1. Hf$_{2}$Ni$_{9}$Sn (space group P4/mmm, tetragonal): DFT-PBEsol shear modulus 98 GPa, Young's modulus (Y) 253 GPa
2. (11$\bar{1}$) SrMnRuO$_{5}$ surface (space group C2, monoclinic): DFT-r2SCAN (remark: perhaps lowered by a distortion) E$_{surf}$ 0.68 J/m²